Calculated properties

a +1%-strained rhodium (111) surface with adsorbed O atoms was studied in r²SCAN (VASP, four layers), where its O adsorption energy at 1/4 ML equals -2.13 eV, its O adsorption energy from 1/4 to 1/2 ML equals -1.76 eV, its O adsorption energy from 1/2 to 1 ML equals -0.95 eV, its change in work function at 1/4 ML equals 0.51 eV and its upright O vibration at 1/4 ML equals 473 cm⁻¹.
Within PET-MAD (a learned potential), a Σ13(320) Mo grain boundary with C and O at interstitial sites 1 and 2, respectively is found to have a segregation energy per defect of -2.02 eV, a boundary energy of -0.124 J/m² and an excess volume of 0.336 Å.
sample 4 of the Al-doped amorphous Ti₀.₅₀(Si,Ge)0.50 contact on Si₀.₅Ge₀.₅ (dopant replacing Si at film site 8, next to 6 Ti and 2 Si) was studied in PET-MAD (a learned potential, unrelaxed), where its segregation energy from the bulk equals 0.032 eV.
B for Si in plane 3 (site 1, with 4 Si as neighbours) at a contact of amorphous Ni0.50Si0.50 on Si, sample 1 was studied in r²SCAN (VASP, relaxed), where its segregation energy from the bulk equals -0.395 eV, its shift of the electron barrier equals 0.396 eV and its volume added by the dopant equals -9.17 Å³.